Simulation summary

Si4C3Ge (space group #215), under 6 GPa by r²SCAN => density of states within about 0.2 eV of the Fermi energy 0.123 states/eV per atom
Ca2AlO4 (space group #139) by LDA => density of states within about 0.2 eV of the Fermi energy 0.925 states/eV per atom
TaV3P2 (space group #107) by LAK => density of states within about 0.2 eV of the Fermi energy 0.612 states/eV per atom
CaSn2Sb (space group #123), under biaxial strain of -4.5% in the (001) plane by HSE06 => density of states within about 0.2 eV of the Fermi energy 0.437 states/eV per atom, ⟨σ_∥⟩ (tension positive) -4.039 GPa
NbCoGe (space group #186) by HSE06 => density of states within about 0.2 eV of the Fermi energy 0.216 states/eV per atom, isotropic shear modulus μ (Hill approximation) 104.7 GPa, Young's modulus E in the Hill approximation 266.1 GPa, elastic stiffness c11 364.3 GPa, elastic stiffness c12 155.1 GPa, elastic stiffness c13 119.9 GPa
MgSn8 (space group #139) by WC => density of states within about 0.2 eV of the Fermi energy 0.517 states/eV per atom
IrCo4 (space group R-3m) by HSE06 => density of states within about 0.2 eV of the Fermi energy 0.426 states/eV per atom, degree of spin polarisation around E_F -48.58 %, maximum spin magnetic moment on a single atom 2.166 Bohr magnetons
Pd2InHf (space group #123), at the lattice parameters of Pd2InAl by PBEsol => density of states within about 0.2 eV of the Fermi energy 0.677 states/eV per atom, average Fermi velocity 4.605 10⁵ m/s